First-principles data

compound	case	functional	remark	indium-115 quadrupolar coupling C_Q [MHz]
a-InGaZnO4 (cooling rate 270 K/ps)	In atom (bonded to 6 O; 3.97 Å from the defect) at an O vacancy holding one H (charge -1; as H on metal; the missing O was bonded to 2 In and 2 Ga; nearest metals Ga at 1.8 Å, Ga at 2.3 Å, In at 2.5 Å, Zn at 3.4 Å and In at 3.5 Å)	HSE06 on r2SCAN geometries	such values missed their lab check, which had only other elements; a learned potential made the glass; the structure isn't a minimum in HSE06; it may ionize in a larger cell; metals trap two of the electrons, and in HSE06 such forms are almost never as stable as charge +1; includes a lasting rearrangement of the glass	249